Calculated properties

compound  space group  system  method  remark  result  observed
NbRb3TeS3  Pnma  -  r²SCAN+rVV10  -  shear modulus 7 GPa; Young's modulus 19 GPa  -
Fe2Pt3Al  P21/m  (20-1) surface  DFT-r2SCAN  -  work function 4.89 eV  -
Ru2Ni8PrLa  Pmma  (100) surface  DFT-r2SCAN  -  surface energy 1.81 J/m²  -
Ag2GeBr4  Cm  -  DFT-HSE06  -  net magnetic moment 0.00 μB per atom  -
Al  P-3m1  -  DFT-r2SCAN  -  density 2.75 g/cm³; energy above competing phases 55 meV/atom; cohesive energy 3.54 eV/atom; states at Fermi level 0.37 per eV per atom  Al (Fm-3m): cohesive energy 3.36 eV per atom (sublimation energy); Al (phase not stated): density 2.7 g/cm³ (4.2 K, 99.7% purity)
Bi6Pb3Ca3Te16  R-3m  -  r²SCAN+rVV10  -  volume 34.1 Å³ per atom  -
Cu2CdGe5S12  I-4  -  DFT-HSE06  -  calculated least direct gap 2.57 eV; calculated band gap with spin-orbit coupling 2.56 eV  -
HfSr2Te4  Pbam  -  r²SCAN+rVV10  -  shear modulus 20 GPa; Young's modulus 50 GPa  -
CoSiTe  Pbca  -  r²SCAN+rVV10  -  density 7.13 g/cm³; energy above competing phases 154 meV/atom; cohesive energy 4.29 eV/atom  -
Zr2YNaN4  R-3m  -  DFT-PBEsol  -  bulk modulus 141 GPa  -
AgCu2TaTe2S2  P2  -  DFT-r2SCAN  -  calculated least direct gap 1.96 eV  -
Hf3SnO8  Pmmm  (010) surface  DFT-r2SCAN  -  surface energy 1.34 J/m²  -
CsAuIn2S4  P-3m1  -  r²SCAN+rVV10  -  calculated band gap 1.89 eV  -
Ba32Y15AgO46(O2)F16  Cm  -  DFT-HSE06  -  calculated band gap 3.64 eV  -
Al2Zr2SiTe  Cmcm  -  r²SCAN+rVV10  -  density 5.48 g/cm³; energy above competing phases 157 meV/atom; cohesive energy 5.09 eV/atom; states at Fermi level 0.50 per eV per atom  -
Ti3Si2  P6_3mc  nitrogen at an interstitial site (N_{i})  DFT (LDA)  -  binding energy of one added N atom 4.52 eV; volume that one added N atom takes up -1.8 Å³; change of the cell's net moment with one N atom added 0.00 μB  -
In2Ni3Sb  P6/mmm  -  DFT-r2SCAN  -  bulk modulus 120 GPa  -
NaCl-type MgSe  -  -  DFT-HSE06  -  complexity factor of the holes in HSE06 2.1; hole mass in HSE06, in the lightest direction 0.89 mₑ; hole mass in HSE06, in the heaviest direction 0.89 mₑ; least vertical distance from the holes' band to the next, near its edge, in HSE06 0.00 eV; assured complexity factor of the holes in HSE06 2.1; assured density-of-states mass of the holes in HSE06 1.47 mₑ  -
Sn3SrO7  P-1  -  DFT-HSE06  -  calculated least direct gap 2.74 eV; calculated band gap with spin-orbit coupling 2.55 eV  -
Mo5Ba6AsO24  P-1  -  DFT-r2SCAN  -  net magnetic moment 0.00 μB per atom  -
Na3Al13Te20  R3  -  r²SCAN+rVV10  -  volume 30.9 Å³ per atom  -
ZnBe2Te3  Cc  (101) surface  DFT-r2SCAN  -  surface energy 0.39 J/m²  -
Ti4N3  I4_132  -  DFT-r2SCAN  -  net magnetic moment 0.00 μB per atom  -
Ba3HgNb2O9  P-3m1  -  DFT-HSE06  -  calculated least direct gap 4.35 eV; calculated band gap with spin-orbit coupling 4.08 eV  -
MgOsB2  Pnma  (011) surface  DFT-r2SCAN  -  surface energy 2.00 J/m²  -
CaC2O4  Pmna  -  DFT-r2SCAN  -  volume 15.6 Å³ per atom  -
BaCaZn  Cmcm  -  DFT-r2SCAN  -  density 3.44 g/cm³; cohesive energy 2.01 eV/atom; states at Fermi level 0.82 per eV per atom  -
CdMgSrP2  C2/m  -  DFT-PBEsol  -  net magnetic moment 0.00 μB per atom  -
Sn3Sb2Te3  R3m  -  DFT-HSE06  -  calculated band gap 0.27 eV  -
AuAgSe  C2/m  -  DFT-HSE06  -  calculated band gap with spin-orbit coupling 1.16 eV  -
In4Sb3As  P-43m  interstitial H  a hydrogen-like model (on r²SCAN+rVV10's band mass)  a hydrogen-like estimate  defect's deepest level, from the nearer band edge 0.00 eV; defect's donor level, below the conduction-band bottom 0.00 eV  -
Ti15AuCa16O48  P-1  -  r²SCANh  -  density 4.33 g/cm³; energy above competing phases 23 meV/atom  -